When a Cl atom (bonded to 2 Zn of the surface) of the adsorbed product of the step MoO2Cl* → MoO2* + Cl* (earlier: MoO2Cl2 dissociates at its bond to Cl) on clean (10$\bar{1}$0) surface of wurtzite ZnO (coverage 0.75 × 10¹⁴ cm⁻²) is calculated with r2SCAN+rVV10 (remark: the product may have lower forms), the shortest bond length Cl-Zn (to the surface) is 2.33 Å, the longest bond length Cl-Zn (to the surface) is 2.34 Å and the height above the adsorbate-free surface's top heavy atom is 1.9 Å.